Compound  Theory  Remark  log₁₀(k1/s⁻¹), forward step, per site with θ = 1 for each adsorbed reactant, T = 200 °C  log₁₀(k1/s⁻¹), forward step, per site with θ = 1 for each adsorbed reactant, T = 300 °C  log₁₀(k1/s⁻¹), forward step, per site with θ = 1 for each adsorbed reactant, T = 400 °C  log₁₀(k_−1/s⁻¹), reverse step, per site with θ = 1 for each reacting adsorbate, T = 300 °C
the reaction HCOOH* + Cl* → HCOO* + HCl* on Ru(0001)  harmonic transition-state theory on r²SCAN+rVV10//rev-vdW-DF2  the same calculation in rev-vdW-DF2 missed its lab check on barriers  3.2  4.8  5.9  11.5